{"compound": "VO2Te", "space_group": "#12", "method": "r2SCAN+U", "Te 5p orbital occupancy per atom": 3.1, "occupied Te 5p band center relative to the Fermi level [eV]": -4.35}
{"compound": "Cu2HgGeSeS3", "space_group": "Cm", "method": "r2SCAN meta-GGA", "Ge 4p orbital occupancy per atom": 2.2, "Se 4p orbital occupancy per atom": 4.7, "mean energy of the filled selenium 4p states measured from the valence band edge [eV]": -3.61, "S 3p orbital occupancy per atom": 4.8, "mean energy of the filled sulfur 3p states measured from the valence band edge [eV]": -4.15}